Simulation summary

1. As₃P in R3m, No. 160: DFT (r2SCAN) net magnetic moment μ 0.00 μB per atom
2. Ba₂ZnO₂Br₂ in C2/m, No. 12: r2SCAN+rVV10 net magnetic moment μ 0.00 μB per atom
3. trigonal In₂S₃: r2SCAN+rVV10 net magnetic moment μ 0.00 μB per atom
4. Ba2AsBr in R-3m: r2SCAN+rVV10 net magnetic moment μ 0.00 μB per atom
5. Zr₅Ti₉S₂₈ in C2/m, No. 12: r2SCAN+rVV10 net magnetic moment μ 0.00 μB per atom
6. Ca₄IrN₃ in P2₁/m, No. 11: DFT (r2SCAN) net magnetic moment μ 0.00 μB per atom
7. Nb₄FeSi in P4/mcc, No. 124: DFT (r2SCAN) net magnetic moment μ 0.00 μB per atom
8. SrBeF₄ in Pna2₁, No. 33: DFT (r2SCAN) net magnetic moment μ 0.00 μB per atom
9. Zr₂N₂S in P-3m1, No. 164: hybrid DFT (HSE06) net magnetic moment μ 0.00 μB per atom
10. In₂HSe₃Cl in Cm, No. 8: r2SCAN+rVV10 net magnetic moment μ 0.00 μB per atom
11. Hf2InB2 in P63/mmc: r2SCAN+rVV10 net magnetic moment μ 0.00 μB per atom
12. Sc₂Sn₇ in Pmmn, No. 59: DFT (r2SCAN) net magnetic moment μ 0.00 μB per atom